PBEsol predicts that ordered SrZr0.5Ti0.5O3 (P4/mmm, #123) has a wavenumber of the lowest-lying optical phonon at the Brillouin zone centre (negative if imaginary) of -254.3 cm-1.
PBE gives CoTe (P63/mmc) (+1.5% biaxial strain in the (0001) plane) a wavenumber of the lowest-lying optical phonon at the Brillouin zone centre (negative if imaginary) of 70.87 cm-1.
LDA predicts that InAlSe3 (R32) has a wavenumber of the lowest-lying optical phonon at the Brillouin zone centre (negative if imaginary) of 62.08 cm-1.
RPBE gives N2 Sc1 Y1 (P4/mmm, #123) a wavenumber of the lowest-lying optical phonon at the Brillouin zone centre (negative if imaginary) of -132.7 cm-1.
SevenNet-l3i5 (machine-learned potential) predicts that Ca2 Mn1 O6 Ti1 (P4/mmm, #123) (remark: not the ground state) has a wavenumber of the lowest-lying optical phonon at the Brillouin zone centre (negative if imaginary) of -107.5 cm-1.
PBEsol predicts that ordered Mg0.5Cd0.5S0.5Se0.5 (P3m1, #156) (+1.2% uniaxial strain along [11-20]) has a wavenumber of the lowest-lying optical phonon at the Brillouin zone centre (negative if imaginary) of 47.56 cm-1, a relative permittivity ε_r (electronic contribution, averaged over directions) of 5.434 and a long-wavelength refractive index n_∞ averaged over polarisation directions of 2.331.
PBEsol gives D019 Ti3Ga (P63/mmc) (+1.5% uniaxial strain along [11-20], other dimensions held) a wavenumber of the lowest-lying optical phonon at the Brillouin zone centre (negative if imaginary) of 130.0 cm-1.
MACE-MPA-0 (machine-learned potential) gives Ag2 Cu3 Pd1 Sn2 (Pm, #6) a wavenumber of the lowest-lying optical phonon at the Brillouin zone centre (negative if imaginary) of 51.07 cm-1.
PET-MAD-S 1.6 (machine-learned potential) predicts that cubic AgTaO3 (on the lattice of KTaO3) has a wavenumber of the lowest-lying optical phonon at the Brillouin zone centre (negative if imaginary) of -97.97 cm-1.
GFN1-xTB (tight binding) gives Ge9 Pb1 (Imm2, #44) a wavenumber of the lowest-lying optical phonon at the Brillouin zone centre (negative if imaginary) of 29.28 cm-1.
PET-OMat-S (machine-learned potential) predicts that ordered SnS0.5Se0.5 (Pmm2, #25) (-0.5% uniaxial strain along [010]) has a wavenumber of the lowest-lying optical phonon at the Brillouin zone centre (negative if imaginary) of -74.51 cm-1.
r2SCAN+D4 gives ordered Al0.75In0.25As (P-43m, #215) (on the lattice of InGa3As4) a wavenumber of the lowest-lying optical phonon at the Brillouin zone centre (negative if imaginary) of 74.63 cm-1.
PET-OMat-S (machine-learned potential) gives PbSiCSn (P3m1) a wavenumber of the lowest-lying optical phonon at the Brillouin zone centre (negative if imaginary) of 20.10 cm-1.
GFN1-xTB (tight binding) predicts that GeSi3 (P-4m2) has a wavenumber of the lowest-lying optical phonon at the Brillouin zone centre (negative if imaginary) of 101.0 cm-1.
PBEsol gives O3 W1 (Pm-3m, #221) (remark: doubtful) a wavenumber of the lowest-lying optical phonon at the Brillouin zone centre (negative if imaginary) of -300.3 cm-1.
PET-OMat-S (machine-learned potential) gives Hf1 N1 Zr1 (Cmmm, #65) a wavenumber of the lowest-lying optical phonon at the Brillouin zone centre (negative if imaginary) of -91.57 cm-1.